First-principles data

Formula	Space group	Case	Functional	Result
TiSi39C40	Cm	(010) surface	DFT (r2SCAN)	surface formation energy 2.96 J m⁻²
lutetium calcium oxyborate	Cm, No. 8	(001) facet	DFT (r2SCAN)	surface formation energy 1.09 J m⁻²
HfTi2O6	Pbcn	(010) surface	DFT (r2SCAN)	surface formation energy 1.16 J m⁻²
TiFeRhAl	F-43m, No. 216	-	DFT (r2SCAN)	bulk modulus 212 GPa